First-principles data

Compound, Space group, System, Functional, CQ(⁷³Ge) [MHz], Quadrupolar asymmetry parameter ηQ, net spin within the atom's Voronoi cell [electrons], s-projected spin magnetization within the atom's PAW sphere [electrons], Site-projected net spin of p character (PAW sphere) [electrons], d-orbital spin population in the atom's PAW sphere [electrons]
wurtzite gallium mononitride, P6_3mc, "point defect Ge_N, charge +2, spin 3/2, about C3v symmetry, nucleus: Ge with 4 Ga at 2.39 to 2.41 Å, part of the defect and with the most spin", DFT-HSE06, 1.27, 0.00, 1.291, 0.013, 0.857, 0.004